DFT results

When a neutral iridium-on-boron antisite defect (IrB) (next to 1 Cu, 4 Ir and 2 Pd) in CuPdIr2B2 (Cc, No. 9) (24-atom supercell, elemental reference states) is calculated with vdW-DF-cx (remark: doubtful: it includes the strain energy of another functional's geometry), the formation enthalpy is 5.01 eV. When a neutral missing lithium atom (VLi) (site 1 of 2) in NbTaLi2O6 (R3, No. 146) (40-atom supercell, elemental reference states) is calculated with MACE-MPA-0+D3(BJ) (machine-learned potential), the formation enthalpy is 4.46 eV. When a neutral silicon-on-germanium antisite defect (SiGe) (site 2 of 2) in Ge2SiN4 (Cc, No. 9) (28-atom supercell, elemental reference states) is calculated with optB88-vdW (remark: doubtful: it includes the strain energy of another functional's geometry), the formation enthalpy is -2.64 eV. We ran GGA-PBEsol on a neutral selenium interstitial (Se_{i}) in Se (P3_121, No. 152) (27-atom supercell, elemental reference states) and found that its formation enthalpy is 2.23 eV. We ran LDA on a neutral antimony-on-tellurium antisite defect (SbTe) (next to 3 Sb and 3 Sn) in BiSnSbTe4 (R3m, No. 160) (28-atom supercell, elemental reference states) (remark: doubtful: it includes the strain energy of another functional's geometry) and found that its formation enthalpy is 0.84 eV. We ran PBE+D3(BJ) on a neutral cadmium interstitial (Cd_{i}) in Cd3SSeTe (P3m1, No. 156) (36-atom supercell, elemental reference states) (remark: doubtful: it includes the strain energy of another functional's geometry) and found that its formation enthalpy is 1.16 eV. We ran PET-OMAD-S+D3(BJ) (machine-learned potential) on a neutral Si vacancy in HfPtSi (F-43m) (24-atom cell, from the pure elements) and found that its formation enthalpy is 4.37 eV. When neutral carbon at an interstitial site (C_{i}) in Au (I4/mmm, No. 139) (27-atom supercell at +1.6% equibiaxial strain parallel to (001), pure elements as reservoirs) is calculated with PET-MAD-S 1.6 (machine-learned potential), the formation enthalpy is 4.36 eV. When a neutral Na vacancy in Na2LiN3O6 (Cm) (24-atom cell, from the pure elements) is calculated with r²SCAN (remark: doubtful: it includes the strain energy of another functional's geometry), the formation enthalpy is 4.20 eV. When a neutral missing selenium atom (VSe) in rocksalt BaSe (32-atom cell, Ba-rich growth conditions) is calculated with GGA-PBEsol, the formation enthalpy is 0.12 eV. When a neutral missing lithium atom (VLi) in TiSrLiH6 (F-43m, No. 216) (36-atom supercell, elemental reference states) is calculated with PET-OMat-S+D3(BJ) (machine-learned potential), the formation enthalpy is 2.49 eV. When a neutral Si-on-Ge antisite in Sn2SiGeC4 (P-4m2) (32-atom cell, from the pure elements) is calculated with MACE-MPA-0 (machine-learned potential), the formation enthalpy is -1.22 eV. When a neutral indium-on-zinc antisite defect (InZn) in ZnScInO4 (R3m, No. 160) (49-atom supercell, elemental reference states) is calculated with r2SCAN+D3(BJ), the formation enthalpy is 0.79 eV. We ran PBE+D3(BJ) on a neutral sodium interstitial (Na_{i}) in NaBr (R-3m, No. 166) ((111) biaxial strain ε = +1.5%, 32-atom cell, Br-rich limit) (remark: doubtful: it includes the strain energy of another functional's geometry) and found that its formation enthalpy is 5.15 eV. We ran r²SCAN on a neutral missing zinc atom (VZn) (site 1 of 2) in ZnMnO2 (P1, No. 1) (32-atom supercell, elemental reference states) (remark: doubtful: it includes the strain energy of another functional's geometry) and found that its formation enthalpy is 3.11 eV. When a neutral cadmium-on-scandium antisite defect (CdSc) (site 2 of 2) in InCdSc6 (P-6m2, No. 187) (24-atom supercell, elemental reference states) is calculated with PET-MAD-S 1.6 (machine-learned potential), the formation enthalpy is -0.11 eV.